{"compound": "Ti2MnGa2", "space_group": "P4/mbm", "method": "DFT (r2SCAN)", "magnetization M [Bohr magnetons per atom]": 0.34}
{"compound": "VFeRuSi", "space_group": "F-43m", "method": "DFT (r2SCAN)", "magnetization M [Bohr magnetons per atom]": 0.00}
{"compound": "CoCu₁₄In", "space_group": "Amm2", "method": "DFT (r2SCAN)", "magnetization M [Bohr magnetons per atom]": 0.00}
{"compound": "Tl2VF6", "space_group": "Immm", "method": "r2SCAN+U", "magnetization M [Bohr magnetons per atom]": 0.11}
{"compound": "UMn₂Si₂", "space_group": "I4/mmm", "method": "DFT (r2SCAN)", "magnetization M [Bohr magnetons per atom]": 0.00}
{"compound": "MgVRh₂", "space_group": "P4/mmm", "method": "DFT (r2SCAN)", "magnetization M [Bohr magnetons per atom]": 0.00}
{"compound": "LiCdZnF6", "space_group": "P42nm", "method": "DFT (r2SCAN)", "magnetization M [Bohr magnetons per atom]": 0.11}
{"compound": "Sc₆Zn₂Ga", "space_group": "Immm", "method": "DFT (r2SCAN)", "magnetization M [Bohr magnetons per atom]": 0.00}
{"compound": "CsAgUSe₃", "space_group": "Cmcm", "method": "r2SCAN+rVV10", "magnetization M [Bohr magnetons per atom]": 0.33}
{"compound": "YCoIr", "space_group": "Imma", "method": "DFT (r2SCAN)", "magnetization M [Bohr magnetons per atom]": 0.58}
{"compound": "CrNi₉Sn₂", "space_group": "P4/mmm", "method": "DFT (r2SCAN)", "magnetization M [Bohr magnetons per atom]": 0.16}
{"compound": "MnTi₃O₈", "space_group": "P6₃mc", "method": "r2SCAN+U", "magnetization M [Bohr magnetons per atom]": 0.25}
{"compound": "Zr2TiPdN", "space_group": "P4/mmm", "method": "DFT (r2SCAN)", "magnetization M [Bohr magnetons per atom]": 0.17}
{"compound": "FeCoB₂", "space_group": "P2₁/m", "method": "DFT (r2SCAN)", "magnetization M [Bohr magnetons per atom]": 0.00}
{"compound": "Ni₃Rh₂Pt₄", "space_group": "C2/m", "method": "DFT (r2SCAN)", "magnetization M [Bohr magnetons per atom]": 0.65}
{"compound": "TiI₂Cl", "space_group": "Amm2", "method": "r2SCAN+U+rVV10", "magnetization M [Bohr magnetons per atom]": 0.00}